DFT results

3R-MoSe2 (space group R3m); r²SCAN+rVV10; E above hull: 0.0 meV per atom; E_coh: 4.56 eV/atom; volumetric mass density: 6.81 g/cm^3 [experiment: MoSe2 (2H, P63/mmc): density 6.9 g/cm³; MoSe2 (P63/mmc): cohesive energy 4.55 eV per atom (heats of formation)]
Mg6ZrO8 (space group No. 225), Li_Mg defect, growth conditions giving the lowest defect formation energy; r²SCAN with HSE06 band edges (remark: further charges may be stable; The perfect crystal gains by a distortion that a defect or a carrier set off in another calculation, so it is probably unstable at 0 K, and these numbers are for the undistorted form); defect formation enthalpy with the Fermi energy at midgap: -0.66 eV
Ba3(PO4)2 (space group R-3m), Na on Ba's site, site 6c at 0 0 0.21; r²SCAN with HSE06 band edges; full width at half maximum of the emission band at room temperature for electron capture at charge 0: 0.80 eV
corundum (alumina), Zr_Al–Si_Al complex; HSE06 hybrid DFT (remark: some electrons of Si_Al–Zr_Al(-3) may be the host's own; some electrons of Si_Al(-2) may be the host's own); complex binding energy (energy released on pairing) for Si_Al²⁻ + Zr_Al⁻ → (Si_Al–Zr_Al)³⁻: 1.76 eV
Nb3B2 (space group P4/mbm), dilute P solute; r2SCAN meta-GGA (remark: it replaces B); heat of solution ΔH_sol at the solubility limit: 0.80 eV; volume difference relative to the pure host: 6.4 Å³ per solute atom
ordered Mg0.75Hg0.25Se (space group No. 215), Hg_Mg defect, growth conditions giving the lowest defect formation energy; r²SCAN+rVV10 with HSE06 band edges (remark: further charges may be stable); formation energy E_f of the defect with charge +2 for a Fermi level at the top of the valence band: -0.19 eV; formation energy E_f of the defect with charge 0 for a Fermi level at the top of the valence band: 0.07 eV
arsenopyrite-type RuSbTe (space group P21/c), (100) surface, ending in Te over Ru; r2SCAN meta-GGA; E_surf: 0.9 J m-2
Sr2ZnGe2OS6 (space group P-421m), (110) surface, ending in half a plane of Zn over 2 S, from the bulk band edges; r2SCAN meta-GGA; ionisation energy: 6.2 eV